Simulation summary

At the r2SCAN ΔSCF level, an O atom (neighbours Zn at 1.86 Å (which has 4 O), In at 2.11 Å (5 O), In at 2.17 Å (3 O); 2.92 Å from the defect) at an O vacancy holding one H (charge -1; as H on metal; the missing O was bonded to 2 In, 1 Ga and 1 Zn; nearest metals Zn at 2.1 Å, Ga at 2.2 Å, In at 2.6 Å, Ga at 3.2 Å and In at 3.2 Å) in reduced-density amorphous InGaZnO4 (ρ = 4.75 g cm⁻³) (remark: not checked against measurements; a learned potential made the glass; it may ionize in a larger cell; metals trap two of the electrons, and in HSE06 such forms are almost never as stable as charge +1; includes a lasting rearrangement of the glass; without the cell's charged background, about 0.2 eV higher per unit of positive charge) shows a core-level O 1s binding-energy shift (relative to its element's mean in the defect-free film) of -1.39 eV.